* amorphous Si3N4 film surface with NH2 and NH site densities of 4.3 and 4.3 nm⁻², respectively, reaction [C6H4N3]* + HfCp(NMe2)3 → NMe2* + [C6H4N3]Hf(C5H5)(NMe2)2 (HfCp(NMe2)3 = (cyclopentadienyl)tris(dimethylamido)hafnium) at a full inhibitor layer of benzotriazole (bound by benzotriazole + NH2* → C6H4N3* + NH3; 3.4 per nm²), A = 1.16 nm², P = 10 Pa: transition-state theory on HSE06-D3(BJ)//r²SCAN+rVV10 (remark: not checked against measurements; from a constrained structure, not a true saddle; its edge-sharing tetrahedra may be unusually reactive; one patch of a glass that a learned potential made; the final products' energy is unknown; the slab has a lower form; with estimated vibrations) common logarithm of the net per-site reaction rate in s⁻¹ at 150 °C, competition from other reactions ignored -59.7, common logarithm of the net per-site reaction rate in s⁻¹ at 250 °C, competition from other reactions ignored -49.1, common logarithm of the net per-site reaction rate in s⁻¹ at 350 °C, competition from other reactions ignored -41.9
* reaction NiCp2* + H* → Ni(Cp)* + CpH* on Ni-terminated δ-Ni2Si(100) (axes b < a < c): harmonic transition-state theory on optB88-vdW//rev-vdW-DF2 (remark: the same calculation in rev-vdW-DF2 missed its lab check on barriers; the path may rise further; only an estimate, as no saddle converged) 200 °C forward rate constant per site at unit coverages, log10(k/s⁻¹) 1.8, 300 °C forward rate constant per site at unit coverages, log10(k/s⁻¹) 3.9, 400 °C forward rate constant per site at unit coverages, log10(k/s⁻¹) 5.4, log10 of the reverse rate coefficient in s⁻¹ per surface site at 300 °C, for unit coverages of the reacting species -18.6
* the gas-phase reaction Mo(cyclo[CH2CHCHCHCHCHCH])(CO)2 + B(OH)(OSiH3)2 → MoH(cyclo[CH2CHCHCHCHCHCH])(OB(OSiH3)2)(CO)2, second reactant: a molecular model of boron's hydroxyl; surface modeled: silica: r²SCAN-D4//ωB97X-D3(BJ) (remark: not checked against measurements) activation enthalpy at 298 K relative to the separated reactants on the singlet surface -17.4 kJ/mol
* w-AlN, nitrogen-on-aluminum antisite defect (N_Al), charge -3, spin 1/2, about C1 symmetry, nucleus: Al with 4 N at 1.81 to 1.90 Å, 2.33 Å from the atom with the most spin: r²SCAN on HSE06 geometries ²⁷Al CQ -7.23 MHz, Voronoi spin population of the atom 0.006 electrons
* non-crystalline Ga2O3, Ga atom (bonded to 5 O; 3.38 Å from the defect) at an O vacancy holding two H (charge +2; as one H on metal and a hydroxyl; the missing O was bonded to 3 Ga; nearest metals Ga at 1.8 Å, Ga at 1.9 Å, Ga at 2.2 Å, Ga at 2.8 Å and Ga at 2.9 Å): LAK on r²SCAN geometries (remark: such values missed their lab check; a learned potential made the glass) C_Q(⁷¹Ga) -17.2 MHz
* amorphous In-Ga-Zn oxide (In:Ga:Zn = 1:1:2), O atom (bonded to 1 In and 2 Ga; 3.66 Å from the defect) at interstitial H (charge -1; as a hydroxyl; nearest metals Ga at 2.4 Å, In at 2.6 Å, Zn at 2.9 Å, Ga at 3.1 Å and Ga at 3.3 Å): r2SCAN (remark: not checked against measurements; a learned potential made the glass; metals trap two of the electrons, and in HSE06 such forms are almost never as stable as charge +1; includes a lasting rearrangement of the glass; without the cell's charged background, about 0.2 eV higher per unit of positive charge; with the core hole its sign may differ) initial-state O 1s core-level binding energy shift relative to the O average in the defect-free film 0.53 eV, ΔEB(O 1s, initial state) with respect to the same site in the defect-free cell -0.25 eV
* InGaZnO4 quenched into the amorphous state at 3 K ps⁻¹, In atom (bonded to 6 O; 3.75 Å from the defect) at interstitial H (charge -1; as H on metal; nearest metals Zn at 1.7 Å, Zn at 1.9 Å, In at 2.2 Å, Ga at 2.7 Å and Ga at 3.1 Å): r2SCAN (remark: such values missed their lab check, which had only other elements; a learned potential made the glass; usually not the lowest form at this charge; includes a lasting rearrangement of the glass) ¹¹⁵In NQCC (C_Q) 158 MHz, quadrupolar asymmetry parameter ηQ 0.44
* bare Cu(111), Si atom (in Cl3Si; bonded to 3 Cl, and to Cu of the surface) of reacted SiCl4 (split into Cl3Si (on Cu) and Cl (on Cu)), coverage 1.14 per nm²: r²SCAN+rVV10 (remark: other products may be lower) smallest bond length d(Si–Cl) 2.07 Å, maximum Si–Cl bond length 2.13 Å, Si–Cu(surf) bond length 2.22 Å, height h above the top non-H atom of the adsorbate-free slab 2.1 Å